First-principles data

## monoclinic ZrSnS2Te2 (Cc, no. 9)
SevenNet-l3i5 (machine-learned potential) results
remark: doubtful: it relaxed to a cell whose proportions differ from the given one's by over 8%
bulk modulus B: 11 GPa

## InGaV2O8 (P-1), 2 + 2 superlattice
PET-MAD-S 1.6 (machine-learned potential) results
bulk modulus B: 140 GPa

## tetragonal LaRu2AsSi (I4mm, no. 107)
MACE-MPA-0 (machine-learned potential) results
bulk modulus B: 130 GPa

## rhombohedral NbSeS (R3m, no. 160), superlattice with 4/4 periodicity
rVV10 results
bulk modulus B: 49 GPa

## Mo3WTe2S2Se4 (Pm), 2 + 2 superlattice
MACE-MPA-0+D3(BJ) (machine-learned potential) results
bulk modulus B: 55 GPa

## orthorhombic Hf2V2FeRuNi2 (Pmm2, no. 25), superlattice with 1/1 periodicity
PET-OMat-S (machine-learned potential) results
bulk modulus B: 174 GPa

## Hg3ZnSeSTe2 (P3m1), 1 + 1 superlattice
WC results
bulk modulus B: 49 GPa

## tetragonal LaWN2 (P4/mmm, no. 123)
PET-OMat-S (machine-learned potential) results
bulk modulus B: 169 GPa

## orthorhombic Ti4CrMoCo2 (Pmma, no. 51), superlattice with 2/2 periodicity
MACE-MPA-0 (machine-learned potential) results
bulk modulus B: 160 GPa

## hexagonal AlB2 (P6/mmm, no. 191)
HSE06 results
bulk modulus B: 196 GPa
experiment: bulk modulus 170 GPa

## Yb2PdPtSb2 (Pmn21), 2 + 2 superlattice
SevenNet-l3i5 (machine-learned potential) results
bulk modulus B: 74 GPa

## monoclinic CoIrNiPtCu6 (Pm, no. 6), superlattice with 1/1 periodicity
PET-OMat-S (machine-learned potential) results
bulk modulus B: 172 GPa

## trigonal HfNbSe2Te2 (P3m1, no. 156)
rVV10 results
bulk modulus B: 34 GPa

## rhombohedral ordered Zn0.5Cd0.5CN2 (R-3m, no. 166), superlattice with 1/1 periodicity
PET-MAD-S 1.6 (machine-learned potential) results
bulk modulus B: 107 GPa

## tetragonal La2FeRuGe2 (P-4m2, no. 115), superlattice with 1/1 periodicity
PBEsol results
bulk modulus B: 77 GPa

## KNaCu2TeSe (P3m1), 1 + 1 superlattice
r²SCAN results
bulk modulus B: 37 GPa

## rhombohedral NaRhSe2 (R-3m, no. 166)
PBEsol results
bulk modulus B: 58 GPa

## BiSeI (P63mc)
LDA results
bulk modulus B: 31 GPa

## cubic NbIrSi (F-43m, no. 216)
r²SCAN results
bulk modulus B: 219 GPa

## cubic CdCoNiIn (F-43m, no. 216)
PET-OMat-S (machine-learned potential) results
remark: not the ground state
bulk modulus B: 113 GPa

## tetragonal AgCuCdSnSe4 (I-4, no. 82)
MACE-MPA-0 (machine-learned potential) results
bulk modulus B: 44 GPa

## orthorhombic Rh5Sn (Cmmm, no. 65)
PET-OMat-S (machine-learned potential) results
bulk modulus B: 214 GPa

## tetragonal Pt2AuIn (I4/mmm, no. 139)
SevenNet-l3i5 (machine-learned potential) results
bulk modulus B: 178 GPa

## orthorhombic VWO4 (Pmn2_1, no. 31), superlattice with 2/2 periodicity
MACE-MPA-0 (machine-learned potential) results
remark: doubtful: it relaxed to a cell whose proportions differ from the given one's by over 8%
bulk modulus B: 90 GPa

## monoclinic PtAuIn3 (P2/m, no. 10), superlattice with 1/1 periodicity
PET-MAD-S 1.6 (machine-learned potential) results
bulk modulus B: 76 GPa

## tetragonal ordered InAs0.5P0.5 (P4/nmm, no. 129), superlattice with 2/2 periodicity
PBEsol results
bulk modulus B: 76 GPa

## trigonal ordered Sr0.5Ca0.5AuBi (P3m1, no. 156), superlattice with 1/1 periodicity
SevenNet-0 (machine-learned potential) results
bulk modulus B: 39 GPa

## tetragonal ordered PbSe0.5S0.5 (P4/mmm, no. 123), superlattice with 3/3 periodicity
PBEsol results
bulk modulus B: 57 GPa

## Rb2K2AgAuP2 (C2), 1 + 1 superlattice
PET-OMat-S (machine-learned potential) results
bulk modulus B: 20 GPa

## rhombohedral LiSmTe2 (R-3m, no. 166)
PET-OMat-S (machine-learned potential) results
bulk modulus B: 31 GPa

## orthorhombic Ni2Pd2Si (Cmmm, no. 65), superlattice with 1/1 periodicity
PET-OMat-S (machine-learned potential) results
bulk modulus B: 161 GPa

## orthorhombic FeNi4Pt (Amm2, no. 38)
PET-OMat-S (machine-learned potential) results
bulk modulus B: 183 GPa